α-quartz SiO2(0001) with 9.7 geminal silanols per nm², after 9.7 exchanges per nm² of OH for F, one impact of a neutral 25 eV Ar atom, incident along the normal, aimed at a point 0.1 Å from the highest Si atom, on a line that passes 0.91 Å from F 1.3 Å above the top and 0.10 Å from Si at the top, slab at 0 K by r2SCAN molecular dynamics (remark: not checked against measurements; the total energy wasn't well conserved; one trajectory, not a mean) -> E_kin(reflected Ar) 0.32 eV, reflected Ar energy as a percentage of its incident energy 1.3 %